Calculated properties

Ce4AmO10 in I4/mmm, tetragonal
functional: HSE06
calculated min. direct gap: 2.26 eV

Sr2AgCuS2F2 in P-4m2
functional: HSE06
calculated min. direct gap: 2.48 eV
bandgap calculated with spin–orbit coupling (SOC): 2.46 eV

dizinc stannate (Zn2SnO4) in Cmmm, orthorhombic
functional: HSE06
calculated min. direct gap: 2.59 eV
bandgap calculated with spin–orbit coupling (SOC): 2.49 eV
calculated SOC-corrected minimum direct gap: 2.59 eV

Cs2RbInO3 in C2/m, monoclinic
functional: HSE06
calculated min. direct gap: 3.57 eV
bandgap calculated with spin–orbit coupling (SOC): 3.57 eV

C2H8Cl2N4O2Zn in P-1
functional: HSE06
calculated min. direct gap: 6.55 eV
bandgap calculated with spin–orbit coupling (SOC): 6.45 eV

FePa2S6 in P21/c, monoclinic
functional: HSE06
calculated min. direct gap: 1.30 eV
bandgap calculated with spin–orbit coupling (SOC): 1.17 eV

C13H16N4O2 in P21212
functional: HSE06
calculated min. direct gap: 4.96 eV
bandgap calculated with spin–orbit coupling (SOC): 4.96 eV

Bi3In5S12 in C2/m
functional: HSE06
calculated min. direct gap: 2.16 eV
bandgap calculated with spin–orbit coupling (SOC): 1.96 eV

BiMg2MnO6 in R3, rhombohedral
functional: HSE06
calculated min. direct gap: 2.19 eV

CaCu2F8 in I422, tetragonal
functional: HSE06
calculated min. direct gap: 4.00 eV
bandgap calculated with spin–orbit coupling (SOC): 3.84 eV

TlNbOCl4 in Pbca
functional: r2SCAN+rVV10
calculated min. direct gap: 2.28 eV
bandgap calculated with spin–orbit coupling (SOC): 2.26 eV

NpHI2 in Cm, monoclinic
functional: HSE06
calculated min. direct gap: 2.98 eV

CsCaCuCl4 in P21/m
functional: r2SCAN+rVV10
calculated min. direct gap: 3.28 eV

RbTlSrCl6 in P-31c, trigonal
functional: HSE06
calculated min. direct gap: 3.91 eV
bandgap calculated with spin–orbit coupling (SOC): 3.91 eV
calculated SOC-corrected minimum direct gap: 3.91 eV

Ba13Sn8Si6As22 in I-42m, tetragonal
functional: r2SCAN+rVV10
calculated min. direct gap: 1.01 eV
bandgap calculated with spin–orbit coupling (SOC): 0.90 eV

Rb2Al2P2O in C2/m
functional: HSE06
calculated min. direct gap: 2.95 eV
bandgap calculated with spin–orbit coupling (SOC): 2.88 eV